First-principles data

[r2SCAN+rVV10] Zn2SnSe4 [I-42m, #121]: effective mass of electrons = 0.20 m_e
[r2SCAN+rVV10] SrBi3O4I3 [I4mm, #107]: per-atom electron population of the occupied I(5p) states = 5.4, occupied I 5p band center relative to the valence band maximum = -2.20 eV
[r2SCAN] pyrite-type PdAs2: real part of the dielectric function at 633 nm = 12, imaginary part of the dielectric function at 633 nm = 34
[r2SCAN] CuAgZnGa [F-43m, #216]: average Bader volume of Cu = 13.6 Å³, average Bader volume of Ag = 17.1 Å³, average Bader volume of Zn = 12.7 Å³, average Bader volume of Ga = 14.5 Å³